HfSnS4 (hafnium tin sulfide) in P-3m1, neutral sulfur antisite on the tin site, relative to the pure elements, supercell of 24 atoms; PBEsol (remark: doubtful: it includes the strain energy of another functional's geometry); defect formation energy: 2.35 eV
NaLuSSe in I41md, neutral sodium antisite on the lutetium site, relative to the pure elements, supercell of 32 atoms; PBE; defect formation energy: 4.90 eV
α-gallia, neutral missing gallium atom, 40-atom simulation cell, Ga-rich chemical potentials; PET-OMat-S (machine-learned potential); defect formation energy: 8.56 eV
Hf2ZrTiO8 (hafnium zirconium titanium oxide) in I-4, neutral missing oxygen atom (4-fold site), relative to the pure elements, supercell of 24 atoms; revTPSS (remark: doubtful: it includes the strain energy of another functional's geometry); defect formation energy: 5.47 eV
Ge7Si5 in P1, neutral missing germanium atom (site 7 of 7), 24-atom simulation cell, Si-rich chemical potentials; MACE-MPA-0 (machine-learned potential); defect formation energy: 2.12 eV
MoRu2Co in P4/mmm, neutral Mo vacancy, 32-atom cell, from the pure elements; PET-OMat-S (machine-learned potential); defect formation energy: 2.95 eV
InGaP2 (indium gallium phosphide) in Pmn21, neutral phosphorus antisite on the indium site, 32-atom supercell at -2.25% equibiaxial strain parallel to (001), pure elements as reservoirs; LDA (remark: doubtful: it includes the strain energy of another functional's geometry); defect formation energy: 2.19 eV
In3P2As in P3m1, neutral P-on-As antisite, 24-atom cell, from the pure elements; PBEsol; defect formation energy: -0.05 eV